IrSn4 (space group Ccce), (001) surface, 9.5 Å film
functional: rev-vdW-DF2
remark: doubtful: it includes the strain energy of another functional's geometry
surface energy: 0.98 J m-2

ordered ZnSn0.5Si0.5O3 (space group Cm)
functional: PBE+rVV10L
calculated band-gap energy: 1.83 eV